At the DFT-r2SCAN level, ScCrP (P-62m) shows a largest spin moment within a sphere of 2.37 μB.

At the DFT-r2SCAN level, CuZnF5 (P21/c) shows an electrons per atom (filled shells, Cu 3d) of 8.7, a band centre from the valence band top (filled shells, Cu 3d) of -3.44 eV, an electrons per atom (filled shells, Zn 3d) of 9.9, a band centre from the valence band top (filled shells, Zn 3d) of -3.12 eV, an electrons per atom (filled shells, F 2p) of 5.7 and a band centre from the valence band top (filled shells, F 2p) of -2.44 eV.

According to DFT-r2SCAN, Mg$_{3}$Ta$_{2}$Al$_{18}$ (Fd$\bar{3}$m, #227) has an interband ε2 (0.5 eV) of 90, an interband ε2 (0.75 eV) of 62, an interband ε2 (1 eV) of 58, an interband ε2 (1.25 eV) of 70, an interband ε2 (1.5 eV) of 57 and an interband ε2 (2 eV) of 37.

According to DFT-r2SCAN, Tl3PaV2S6 (C2/m) has a sizes of spin moments (with spin-orbit coupling, V) of 2.25 μB.